[DFT-PBEsol] Pd1 Sr1 Zn4 (space group P6̄m2): bulk modulus = 77 GPa
[DFT-PBEsol] C4 Ta1 V2 W1 (space group P3m1): bulk modulus = 325 GPa
[DFT-PBEsol] Hg4 Mg2 S5 Se1 (space group Cm) (remark: doubtful: it relaxed to a cell whose proportions differ from the given one's by over 8%): bulk modulus = 57 GPa
[PET-OMAD-S (machine-learned potential)] Hg1 S4 Se1 Zn4 (space group R3m): bulk modulus = 68 GPa
[PET-OMAD-S (machine-learned potential)] Mo1 Pt2 W1 (space group P4/mmm): bulk modulus = 294 GPa
[DFT-PBEsol] Al5 As3 P2 (space group I4̄m2): bulk modulus = 78 GPa
[DFT-PBEsol] Cu1 Lu1 Ni1 Zn1 (space group R3m): bulk modulus = 95 GPa
[SevenNet-0 (machine-learned potential)] Ba4 Cu1 (space group Pm3̄m): bulk modulus = 16 GPa
[DFT-PBEsol] In2 N3 Sc1 (space group Imm2): bulk modulus = 139 GPa
[PET-OMat-S (machine-learned potential)] LiMgPdSn-type MnCoNiAl: bulk modulus = 167 GPa
[PET-OMAD-S (machine-learned potential)] Ca1 In2 P2 (space group R3̄m): bulk modulus = 56 GPa
[DFT-PBEsol] As3 Ga3 In1 N1 (space group Pm): bulk modulus = 77 GPa